[r²SCAN] Na₃MnCr₃Se₈ (R-3m): number of electrons in occupied 3d states per Mn atom = 5.3, barycentre of the filled part of the Mn 3d band referenced to the valence band edge Ev = -3.49 eV, number of electrons in occupied 3d states per Cr atom = 4.7, barycentre of the filled part of the Cr 3d band referenced to the valence band edge Ev = -2.21 eV, number of electrons in occupied 4p states per Se atom = 4.8, barycentre of the filled part of the Se 4p band referenced to the valence band edge Ev = -2.75 eV
[r2SCAN+U] Rb₂CoMnCl₆ (R-3m): effective mass of holes in the a–b plane = 8.6 m_0, mh* (∥ c) = 4.0 m_0